With r²SCAN, we obtain for hexagonal MgPt₂Si (P6₃/mmc) an incompressibility of 162 GPa.
With r2SCAN+rVV10, we obtain for orthorhombic Be₁₂Hf₁₃Te₁₂ (Pmmn) a net spin moment of 0.00 μB per atom.